DFT-r2SCAN predicts that Pt5Ag6 (C2/m) has a unscreened plasma energy of free electrons of 5.21 eV, a least unscreened plasma energy over polarisations of 4.18 eV, a lowest plasmon of 22.47 eV, a plasmonic quality −ε1/ε2 at 633 nm of 0.46, a sunlight absorbed by an opaque piece of 34 % and a daylight through a 10 nm film of 26 %.
DFT-r2SCAN gives LuZrSb (I4/mmm) a unscreened plasma energy of free electrons of 3.56 eV, a least unscreened plasma energy over polarisations of 2.87 eV, a lowest plasmon of 16.28 eV, a sunlight absorbed by an opaque piece of 50 %, a daylight through a 10 nm film of 33 % and a width of hyperbolic range of 0.00 eV.
DFT-r2SCAN gives CaPd4In3 (P4/mmm) a unscreened plasma energy of free electrons of 6.72 eV, a least unscreened plasma energy over polarisations of 6.45 eV, a lowest plasmon of 11.34 eV, a plasmonic quality −ε1/ε2 at 633 nm of 0.30, a sunlight absorbed by an opaque piece of 33 % and a daylight through a 10 nm film of 39 %.
DFT-r2SCAN predicts that Sc2Rh5AuB2 (P4/mbm) has a unscreened plasma energy of free electrons of 3.85 eV, a least unscreened plasma energy over polarisations of 2.29 eV, a lowest plasmon of 19.08 eV, a plasmonic quality −ε1/ε2 at 633 nm of 0.04, a sunlight absorbed by an opaque piece of 43 % and a daylight through a 10 nm film of 20 %.